DFT results

[HSE] hexagonal Ni2Sc2Te (#187): calculated energy band gap = 0.00 eV
[M06] akimotoite (MgSiO3) (R-3): calculated energy band gap = 9.19 eV [experiment: MgSiO3 (enstatite, Pbca): band gap = 8.8 eV (300 K, normal-incidence specular reflectance)]
[HISS] Pb2SnSSe2 (P-3m1), +2% biaxial strain in the (10-10) plane, other dimensions held: calculated energy band gap = 0.52 eV
[HSEsol] Zn5Cu4 (I4/mmm), at 16 GPa: calculated energy band gap = 0.00 eV
[HSE] orthorhombic W5Nb3 (#25): calculated energy band gap = 0.00 eV
[DFT-LDA] cubic GaCuYMg (#216): calculated energy band gap = 0.00 eV
[SCAN0] BeCd3Te4 (P3m1): calculated energy band gap = 2.59 eV
[HSE06+D3(BJ)] monoclinic MoZrS4 (#6), (001)-plane biaxial strain: +3%: calculated energy band gap = 0.00 eV